Task: estimate the PBE0-D3(BJ)/SMD//B3LYP-D4 result for the Si(GeH3)(SiH3)(OH)-H + CH3CO3H reaction in water (Si-H bond oxidation, SiGe cluster model) (3 further explicit waters, etchant at 1 mol/L, multistep oxidation) (remark: this method missed its lab check; the change with temperature is unreliable).
Answer: base-10 logarithm of the per-bond Eyring rate in s⁻¹ at 80 °C and an etchant concentration of 1 mol L⁻¹ -1.4

Task: estimate the LC-ωPBE-D3(BJ)/SMD//B3LYP-D4 result for aqueous acid attack by H3O⁺ on cluster-modeled GaN (Ga(OH)2(H2O)-NH2) with hydrolytic Ga-N bond rupture (3 further explicit waters, etchant at 1 mol/L, hydrolysis) (remark: this method missed its lab check; the change with temperature is unreliable; the metal has fewer neighbors than in many solids, so may react far more easily than its film; the metal may hold too few waters; ωB97M-V's barriers on metals are below measured ones).
Answer: base-10 logarithm of the per-bond Eyring rate in s⁻¹ at 80 °C and an etchant concentration of 1 mol L⁻¹ 4.1 and base-10 logarithm of the per-bond Eyring rate in s⁻¹ at 160 °C and an etchant concentration of 1 mol L⁻¹ 3.8